Q: What does rev-vdW-DF2//r2SCAN+rVV10 give for bis(ethylcyclopentadienyl)ruthenium adsorbed on a full inhibitor layer of methanesulfonic acid (bound by MeSO3H → CH3SO3* + ½ H2; 5.6 per nm²), less one molecule per cell, on bare TiN(100) surface (1.78 nm² periodic slab model) (remark: not checked against measurements)?
A: The adsorption energy of the intact molecule, negative when bound is -0.72 eV.

Task: estimate the optB88-vdW//r2SCAN+rVV10 result for H2 adsorbed on amorphous HfO2 surface with 6.7 OH per nm², after dissociative adsorption Mo(cht)(CO)3 → Mo(cht)(CO)2* + CO (1.19 nm² periodic slab model) (remark: not checked against measurements; one patch of a glass that a learned potential made; the precursor's own reaction is doubtful; the reference surface relaxed to a lower form).
Answer: adsorption energy of the intact molecule, negative when bound -0.13 eV